{"compound": "HfSn2SSe5", "space_group": "P3m1", "system": "+1.5% uniaxial strain along [1-100]", "method": "r2SCAN+D3(BJ)", "E(ε) − E(0) [meV/atom]": 1.930, "uniaxial stress (tension positive) [GPa]": 1.646}
{"compound": "FeMgPd6", "space_group": "P4/mmm", "system": "-2% (001) biaxial strain", "method": "PBEsol+SOC", "total magnetic moment per atom [Bohr magnetons per atom]": 0.50}